Within r2SCAN+U, MgMn5O7F [#160] is found to have a shear modulus G of 50.7 GPa, a Young's modulus E of 136 GPa, a ν of 0.34, a crystallographic density Dx of 4.46 g/cm3, a bulk modulus B of 144 GPa and a universal anisotropy index A^U of 0.68.
Ti15NbO32 [P-4m2] was studied in r2SCAN+U, where its shear modulus G equals 61.9 GPa, its Young's modulus E equals 168 GPa, its ν equals 0.36, its crystallographic density Dx equals 3.96 g/cm3, its bulk modulus B equals 188 GPa and its universal anisotropy index A^U equals 0.60.
Within r2SCAN meta-GGA, ordered Hf0.75Zr0.25Zn2 [#156] is found to have a shear modulus G of 74.7 GPa, a Young's modulus E of 186 GPa, a ν of 0.24, a crystallographic density Dx of 9.80 g/cm3, a bulk modulus B of 120 GPa and a universal anisotropy index A^U of 0.00.
Within r2SCAN+rVV10, Ba2Ca3Bi4 [#14] is found to have a shear modulus G of 22.1 GPa, a Young's modulus E of 54.1 GPa, a ν of 0.23, a crystallographic density Dx of 6.38 g/cm3, a bulk modulus B of 33.0 GPa and a universal anisotropy index A^U of 0.19.
Within r2SCAN meta-GGA, K2Pt(NO2)4Cl2 [#14] is found to have a shear modulus G of 6.2 GPa, a Young's modulus E of 16.4 GPa, a ν of 0.33, a crystallographic density Dx of 3.06 g/cm3, a bulk modulus B of 14.8 GPa and a universal anisotropy index A^U of 7.2.
Within r2SCAN meta-GGA, RuZn3 [I4/mmm] is found to have a shear modulus G of 72.3 GPa, a Young's modulus E of 187 GPa, a ν of 0.30, a crystallographic density Dx of 9.13 g/cm3, a bulk modulus B of 152 GPa and a universal anisotropy index A^U of 0.86.
Ti3GaC [P4/mbm] was studied in r2SCAN meta-GGA, where its shear modulus G equals 99.8 GPa, its Young's modulus E equals 249 GPa, its ν equals 0.25, its crystallographic density Dx equals 5.26 g/cm3, its bulk modulus B equals 165 GPa and its universal anisotropy index A^U equals 0.17.
Zr2FeRh [P4/mmm] was studied in r2SCAN meta-GGA, where its shear modulus G equals 49.5 GPa, its Young's modulus E equals 134 GPa, its ν equals 0.35, its crystallographic density Dx equals 8.32 g/cm3, its bulk modulus B equals 150 GPa and its universal anisotropy index A^U equals 0.11.
ScZr2Zn3 [#123] was studied in r2SCAN meta-GGA, where its shear modulus G equals 44.7 GPa, its Young's modulus E equals 117 GPa, its ν equals 0.31, its crystallographic density Dx equals 6.39 g/cm3, its bulk modulus B equals 102 GPa and its universal anisotropy index A^U equals 2.2.
Hf2ZnSb3 [P-4m2] was studied in r2SCAN meta-GGA, where its shear modulus G equals 55.0 GPa, its Young's modulus E equals 139 GPa, its ν equals 0.26, its crystallographic density Dx equals 9.86 g/cm3, its bulk modulus B equals 97.4 GPa and its universal anisotropy index A^U equals 0.37.
Sc3GaO6 [#148] was studied in r2SCAN meta-GGA, where its shear modulus G equals 85.7 GPa, its Young's modulus E equals 223 GPa, its ν equals 0.30, its crystallographic density Dx equals 4.39 g/cm3, its bulk modulus B equals 189 GPa and its universal anisotropy index A^U equals 0.27.
MnTi2SbO8 [#65] was studied in r2SCAN+U, where its shear modulus G equals 91.3 GPa, its Young's modulus E equals 238 GPa, its ν equals 0.30, its crystallographic density Dx equals 5.11 g/cm3, its bulk modulus B equals 199 GPa and its universal anisotropy index A^U equals 2.1.
Within r2SCAN meta-GGA, Ba2MgAu4Ge3 [#115] is found to have a shear modulus G of 27.3 GPa, a Young's modulus E of 72.1 GPa, a ν of 0.32, a crystallographic density Dx of 9.39 g/cm3, a bulk modulus B of 68.1 GPa and a universal anisotropy index A^U of 0.56.
MgPtZn3 [#11] was studied in r2SCAN meta-GGA, where its shear modulus G equals 41.0 GPa, its Young's modulus E equals 107 GPa, its ν equals 0.30, its crystallographic density Dx equals 8.75 g/cm3, its bulk modulus B equals 88.1 GPa and its universal anisotropy index A^U equals 0.73.
SrIrPdGa2 [#129] was studied in r2SCAN meta-GGA, where its shear modulus G equals 34.2 GPa, its Young's modulus E equals 91.8 GPa, its ν equals 0.34, its crystallographic density Dx equals 8.96 g/cm3, its bulk modulus B equals 98.3 GPa and its universal anisotropy index A^U equals 0.15.
CaInBi [#63] was studied in r2SCAN+rVV10, where its shear modulus G equals 23.4 GPa, its Young's modulus E equals 58.7 GPa, its ν equals 0.25, its crystallographic density Dx equals 6.27 g/cm3, its bulk modulus B equals 39.5 GPa and its universal anisotropy index A^U equals 0.20.